With r²SCAN, we obtain for substitutional Fe on the Ru site (Fe_Ru) in B2 TiRu (1 of 16 replaced) a cell parameter a of 3.060 Å, a mean dopant–neighbour distance over the 8 closest atoms of 2.626 Å and a relative variation of the volume per atom of -0.657 %.
Calculations on substitutional Ga on the In site (Ga_In) (next to 12 In) in YIn7 (Fm-3m) (1 of 28 replaced) with r²SCAN yield a cell parameter a of 9.339 Å, a mean dopant–neighbour distance over the 12 closest atoms of 3.253 Å and a relative variation of the volume per atom of -0.877 %.